Simulation summary

When Co(CO)₂(NO)* dissociation into Co(CO)₂* and NO* on Co(0001) is calculated with rev-vdW-DF2, the length of the breaking Co-O bond in the transition state is 2.42 Å, the transition-state imaginary-mode wavenumber with immobile slab atoms, sign dropped is 126 cm-1, the net Bader charge of the adsorbate at the transition state is -1.37 e and the zero-point energy correction to the forward activation energy is -0.01 eV.